Calculations on conduction electrons in Mg<sub>5</sub>ZnO<sub>6</sub> (magnesium zinc oxide) (space group C2/m) with r2SCAN+SOC yield a thermopower S with 1e+18 carriers/cm³ at 900 K of -504 μV/K, a thermopower S with 1e+19 carriers/cm³ at 900 K of -308 μV/K and a thermopower S with 1e+20 carriers/cm³ at 900 K of -133 μV/K. Calculations on conduction electrons in ordered BeSiAs<sub>1.5</sub>P<sub>0.5</sub> (space group C2) with r2SCAN+SOC yield a thermopower S with 1e+18 carriers/cm³ at 900 K of -632 μV/K, a thermopower S with 1e+19 carriers/cm³ at 900 K of -439 μV/K, a thermopower S with 1e+20 carriers/cm³ at 900 K of -252 μV/K and a thermopower S with 1e+21 carriers/cm³ at 900 K of -106 μV/K. Calculations on conduction electrons in lutetium hafnate (space group C2/m) with r2SCAN+SOC yield a thermopower S with 1e+18 carriers/cm³ at 900 K of -540 μV/K, a thermopower S with 1e+19 carriers/cm³ at 900 K of -343 μV/K and a thermopower S with 1e+20 carriers/cm³ at 900 K of -160 μV/K. With HSE06+SOC, we obtain for conduction electrons in Ba<sub>2</sub>AuSb (barium gold antimonide) (space group Fm-3m) a thermopower S with 1e+18 carriers/cm³ at 900 K of -416 μV/K, a thermopower S with 1e+19 carriers/cm³ at 900 K of -438 μV/K, a thermopower S with 1e+20 carriers/cm³ at 900 K of -251 μV/K and a thermopower S with 1e+21 carriers/cm³ at 900 K of -98 μV/K. Calculations on conduction electrons in monocalcium gallate (space group Pna2<sub>1</sub>) with HSE06+SOC yield a thermopower S with 1e+18 carriers/cm³ at 900 K of -511 μV/K, a thermopower S with 1e+19 carriers/cm³ at 900 K of -315 μV/K and a thermopower S with 1e+20 carriers/cm³ at 900 K of -139 μV/K. Calculations on conduction electrons in elpasolite-type AlNaRb<sub>2</sub>F<sub>6</sub> with r2SCAN+SOC yield a thermopower S with 1e+18 carriers/cm³ at 900 K of -546 μV/K, a thermopower S with 1e+19 carriers/cm³ at 900 K of -349 μV/K and a thermopower S with 1e+20 carriers/cm³ at 900 K of -165 μV/K. With r2SCAN+SOC, we obtain for conduction electrons in trisodium antimonate (space group P2/c) a thermopower S with 1e+18 carriers/cm³ at 900 K of -522 μV/K, a thermopower S with 1e+19 carriers/cm³ at 900 K of -326 μV/K and a thermopower S with 1e+20 carriers/cm³ at 900 K of -147 μV/K. Calculations on holes in CuInSnS4 (space group Imma) with HSE06+SOC yield a thermopower S with 1e+18 carriers/cm³ at 900 K of 776 μV/K, a thermopower S with 1e+19 carriers/cm³ at 900 K of 605 μV/K, a thermopower S with 1e+20 carriers/cm³ at 900 K of 407 μV/K and a thermopower S with 1e+21 carriers/cm³ at 900 K of 208 μV/K. Calculations on hole carriers in BaCa<sub>2</sub>As<sub>2</sub>O<sub>8</sub> (space group R-3) with HSE06+SOC (remark: The holes are so heavy that they may hop rather than move in bands, which the calculation assumes) yield a thermopower S with 1e+18 carriers/cm³ at 900 K of 900 μV/K, a thermopower S with 1e+19 carriers/cm³ at 900 K of 702 μV/K, a thermopower S with 1e+20 carriers/cm³ at 900 K of 503 μV/K and a thermopower S with 1e+21 carriers/cm³ at 900 K of 305 μV/K. Calculations on hole carriers in SnTeSe<sub>4</sub> (space group C2/m) with r2SCAN+SOC (remark: The undoped crystal's own electrons and holes change the coefficient by 10 μV/K or more up to 10¹⁸ per cm³ at 300 K, up to 10¹⁹ at 600 K and up to 10²⁰ at 900 K, and the second set's often at heavier doping and lower temperature too. Those values, of which some even have their sign reversed, hang on the gap, and on giving electrons and holes the same relaxation time. r2SCAN usually makes a gap too narrow. HSE06 gives these bands a gap of 0.47 eV) yield a thermopower S with 1e+18 carriers/cm³ at 900 K of -35 μV/K, a thermopower S with 1e+19 carriers/cm³ at 900 K of 3 μV/K, a thermopower S with 1e+20 carriers/cm³ at 900 K of 211 μV/K and a thermopower S with 1e+21 carriers/cm³ at 900 K of 128 μV/K. Calculations on hole carriers in tetragonal AgCsCl<sub>2</sub> with HSE06+SOC yield a thermopower S with 1e+18 carriers/cm³ at 900 K of 762 μV/K, a thermopower S with 1e+19 carriers/cm³ at 900 K of 564 μV/K, a thermopower S with 1e+20 carriers/cm³ at 900 K of 365 μV/K and a thermopower S with 1e+21 carriers/cm³ at 900 K of 167 μV/K. Calculations on conduction electrons in CdCu<sub>2</sub>SiTe<sub>2</sub>S<sub>2</sub> (space group Fmm2) with r2SCAN+SOC (remark: The undoped crystal's own electrons and holes change the coefficient by 10 μV/K or more up to 10¹⁹ per cm³ at 900 K, and the second set's often at heavier doping and lower temperature too. Those values hang on the gap, and on giving electrons and holes the same relaxation time. r2SCAN usually makes a gap too narrow. HSE06 gives these bands a gap of 1.14 eV) yield a thermopower S with 1e+18 carriers/cm³ at 900 K of -270 μV/K, a thermopower S with 1e+19 carriers/cm³ at 900 K of -324 μV/K and a thermopower S with 1e+20 carriers/cm³ at 900 K of -164 μV/K. With r2SCAN+SOC, we obtain for hole carriers in Zn<sub>2</sub>Sr<sub>2</sub>O<sub>2</sub>TeS (space group P3m1) (remark: The undoped crystal's own electrons and holes change the coefficient by 10 μV/K or more up to 10¹⁸ per cm³ at 900 K, and the second set's often at heavier doping and lower temperature too. Those values hang on the gap, and on giving electrons and holes the same relaxation time. r2SCAN usually makes a gap too narrow. HSE06 gives these bands a gap of 1.30 eV) a thermopower S with 1e+18 carriers/cm³ at 900 K of 476 μV/K, a thermopower S with 1e+19 carriers/cm³ at 900 K of 327 μV/K and a thermopower S with 1e+20 carriers/cm³ at 900 K of 138 μV/K. Calculations on hole carriers in RbCu<sub>3</sub>S<sub>2</sub> (rubidium copper sulfide) (space group C2/m) with r2SCAN+SOC (remark: The undoped crystal's own electrons and holes change the coefficient by 10 μV/K or more up to 10¹⁹ per cm³ at 900 K, and the second set's often at heavier doping and lower temperature too. Those values hang on the gap, and on giving electrons and holes the same relaxation time. r2SCAN usually makes a gap too narrow. HSE06 gives these bands a gap of 1.54 eV) yield a thermopower S with 1e+18 carriers/cm³ at 900 K of 80 μV/K, a thermopower S with 1e+19 carriers/cm³ at 900 K of 500 μV/K, a thermopower S with 1e+20 carriers/cm³ at 900 K of 326 μV/K and a thermopower S with 1e+21 carriers/cm³ at 900 K of 137 μV/K. With r2SCAN+SOC, we obtain for conduction electrons in 4H-stannic sulfide a thermopower S with 1e+18 carriers/cm³ at 900 K of -645 μV/K, a thermopower S with 1e+19 carriers/cm³ at 900 K of -448 μV/K, a thermopower S with 1e+20 carriers/cm³ at 900 K of -256 μV/K and a thermopower S with 1e+21 carriers/cm³ at 900 K of -107 μV/K. Calculations on conduction electrons in InAgGeSe<sub>4</sub> (space group I-4) with r2SCAN+SOC yield a thermopower S with 1e+18 carriers/cm³ at 900 K of -446 μV/K, a thermopower S with 1e+19 carriers/cm³ at 900 K of -256 μV/K and a thermopower S with 1e+20 carriers/cm³ at 900 K of -118 μV/K.